{"compound": "Ge₄S₅Se₃", "system": "ultrathin sheet, fixed Sn₄S₅Se₃ cell", "method": "DFT-PBEsol", "remark": "doubtful", "electron affinity (EA) [eV]": 5.99}
{"compound": "Pt2SSe3", "system": "sheet", "method": "hybrid DFT (HSE06)", "remark": "doubtful", "electron affinity (EA) [eV]": 4.06}
{"compound": "Ga6Te3Se2S", "system": "sheet, +3% uniaxial strain along a shortest lattice vector", "method": "DFT (r2SCAN)", "remark": "doubtful", "electron affinity (EA) [eV]": 4.29}
{"compound": "In₅GaSe₆", "system": "ultrathin sheet, under an in-plane biaxial strain of +2.4%", "method": "HSE06@PBE", "electron affinity (EA) [eV]": 4.60}
{"compound": "ScSbS3", "system": "sheet", "method": "DFT-PBE", "remark": "doubtful", "electron affinity (EA) [eV]": 5.26}
{"compound": "HfZrS₂Se₂", "system": "ultrathin sheet, under an in-plane biaxial strain of +0.75%", "method": "PBE0@PBE", "electron affinity (EA) [eV]": 4.43}
{"compound": "MoO₃", "system": "ultrathin sheet, under an in-plane biaxial strain of +1.5%", "method": "DFT-PBE", "electron affinity (EA) [eV]": 6.48}
{"compound": "GeSb2Se4", "system": "sheet", "method": "DFT (r2SCAN)", "remark": "doubtful", "electron affinity (EA) [eV]": 4.68}